Calculated properties

Formula & Space group & Case & Theory & Result \\
\hline
SrCrF$_{4}$ & No. 140 & $\mathrm{O_{F}}$ center, 1 in every 16 substituted & TASK & net magnetic moment of the simulation cell (spin only) 15 μB; largest atomic spin magnetic moment 3.863 μB \\
La$_{2}$NiAgZn & No. 11 & (010) slab, t$_{film}$ = 9.0 Å & PBEsol+DMFT & largest screened d-shell local moment in the paramagnetic phase 0.037 μB; largest instantaneous d-electron local moment 1.017 μB; quasiparticle mass renormalization 1.037 \\